Computed values

amorphous InGaZnO4 of low density (5.53 g/cm³), H atom (of a hydroxyl; nearest O at 1.002 and 1.59 Å; its O has Zn at 1.91 Å (which has 4 O), Zn at 1.97 Å (3 O)) at interstitial H (charge -1; as a hydroxyl; nearest metals Zn at 2.4 Å, Zn at 2.5 Å, Zn at 2.7 Å, In at 3.2 Å and Ga at 3.3 Å); HSE06 on r2SCAN geometries (remark: such values missed their lab check, which had only other elements; a learned potential made the glass; it may ionize in a larger cell; metals trap two of the electrons, and in HSE06 such forms are almost never as stable as charge +1; includes a lasting rearrangement of the glass); ²H C_Q 0.189 MHz; quadrupolar asymmetry 0.07